DFT results

Crystal, Functional, Remark, Result
Pm-3m ZrRu (100)/Fm-3m HfN (100), r²SCAN+rVV10, -, interfacial work of separation 5.48 J/m^2; minimum atom–atom distance between film and substrate 2.12 Å; contact potential 1.90 eV
Fm-3m PbF2 (110)/Ia-3 La2O3 (110), r²SCAN+rVV10, -, interfacial work of separation 1.48 J/m^2; minimum atom–atom distance between film and substrate 2.28 Å; interface dipole (ID) 1.41 eV
P63mc CdBr2 (0001) [4H polytype]/P4/mmm K2PtCl4 (100), r²SCAN+rVV10, -, interfacial work of separation 0.157 J/m^2; minimum atom–atom distance between film and substrate 3.40 Å; interface dipole (ID) 0.362 eV
Fm-3m HfN (100)/Pm-3m MgPd (100), r²SCAN+rVV10, -, interfacial work of separation 3.41 J/m^2; minimum atom–atom distance between film and substrate 2.22 Å; contact potential -2.38 eV
Fm-3m TiC (100)/I-42m Cu2ZnSiTe4 (001), r²SCAN+rVV10, this method failed a lab check: work of separation, interfacial work of separation 1.02 J/m^2
Fm-3m LiF (100)/Fm-3m KBr (100), r²SCAN+rVV10, -, interfacial work of separation 0.219 J/m^2; minimum atom–atom distance between film and substrate 2.76 Å; interface dipole (ID) 0.0354 eV
Fm-3m CaF2 (111)/Pnma Cd2GeAs4 (100), r²SCAN+rVV10, -, interfacial work of separation 0.281 J/m^2; minimum atom–atom distance between film and substrate 2.91 Å; interface dipole (ID) -0.156 eV
P63mc ZnO(10-10) on P-31m CaSb2O6(10-11), r²SCAN+rVV10, -, interfacial work of separation 1.14 J/m^2; minimum atom–atom distance between film and substrate 1.96 Å; interface dipole (ID) -0.523 eV
I4/mmm In (001)/P42/mnm MgF2 (100), r²SCAN+rVV10, this method failed a lab check: work of separation, interfacial work of separation 0.227 J/m^2
"Fm-3m KF (100)/F-43m ZnS (110), coincidence cell 2", r²SCAN+rVV10, -, interfacial work of separation 0.371 J/m^2; minimum atom–atom distance between film and substrate 2.04 Å; interface dipole (ID) -2.29 eV
NiAl(110) on VC(110) (rock salt structure), r²SCAN+rVV10, -, interfacial work of separation 3.86 J/m^2; work of adhesion (limited to the metal's work of cohesion) 3.86 J/m^2; equilibrium contact angle 21.4 °; interlayer distance at the interface 1.78 Å
Fm-3m Rb2S(110) on Cmc21 Rb2S3(100), r²SCAN+rVV10, -, interfacial work of separation 0.255 J/m^2; minimum atom–atom distance between film and substrate 3.27 Å; interface dipole (ID) -1.05 eV
Fm-3m BaF2 (110)/I-42d CuInTe2 (110), r²SCAN+rVV10, -, interfacial work of separation 0.533 J/m^2; minimum atom–atom distance between film and substrate 2.16 Å; interface dipole (ID) -1.54 eV
Fm-3m TiN (100)/Pnma NiSi (111), r²SCAN+rVV10, -, interfacial work of separation 2.31 J/m^2; minimum atom–atom distance between film and substrate 1.93 Å; contact potential -1.71 eV
Fm-3m Pt (110)/P2/c LuTaO4 (010), r²SCAN+rVV10, this method failed a lab check: work of separation, interfacial work of separation 1.00 J/m^2
"Fm-3m Ca (111)/Fd-3m LaMg2 (111), coincidence cell 2", r²SCAN+rVV10, -, interfacial work of separation 1.28 J/m^2; minimum atom–atom distance between film and substrate 3.18 Å; contact potential -0.867 eV
P6/mmm ThNi2 (0001)/Fm-3m CaO (100), r²SCAN+rVV10, this method failed a lab check: work of separation, interfacial work of separation 1.18 J/m^2
"Fm-3m BaS (100)/P4/nmm BaHBr (001), coincidence cell 2", r²SCAN+rVV10, -, interfacial work of separation 0.236 J/m^2; minimum atom–atom distance between film and substrate 3.59 Å; interface dipole (ID) -0.519 eV
Ti (0001)–LiF (110) interface, r²SCAN+rVV10, this method failed a lab check: a work of adhesion's change between two substrates, interfacial work of separation 1.10 J/m^2; work of adhesion (limited to the metal's work of cohesion) 1.10 J/m^2; equilibrium contact angle 123 °
F-43m InP (110)/P21/c Ba3As14 (010), r²SCAN+rVV10, -, interfacial work of separation 0.482 J/m^2; minimum atom–atom distance between film and substrate 2.29 Å; interface dipole (ID) 0.818 eV
"P42/mnm IrO2 (110)/Pm-3m ZrRh3 (100), coincidence cell 2", r²SCAN+rVV10, -, interfacial work of separation 3.77 J/m^2; minimum atom–atom distance between film and substrate 2.09 Å; contact potential 1.46 eV
Fm-3m CaSe (100)/Ibam SiSe2 (010), r²SCAN+rVV10, -, interfacial work of separation 0.356 J/m^2; minimum atom–atom distance between film and substrate 3.13 Å; interface dipole (ID) 0.305 eV
P42/mnm TiO2 (101)/Pnma Ca2GeO4 (100), r²SCAN+rVV10, -, interfacial work of separation 0.833 J/m^2; minimum atom–atom distance between film and substrate 1.94 Å; interface dipole (ID) 2.90 eV
Fm-3m Al(100) on Cmcm Sr3Sn2O7(100), r²SCAN+rVV10, this method failed a lab check: work of separation, interfacial work of separation 1.08 J/m^2